{"compound": "Mo (bcc) sigma-5 (310)[001] symmetric tilt boundary containing As", "system": "lowest-energy interstitial site, one solute atom per 0.78 nm²", "method": "r2SCAN", "remark": "this method missed its lab check", "energy of the segregated solute minus that of the solute on a substitutional site in bulk Mo [eV]": -0.22}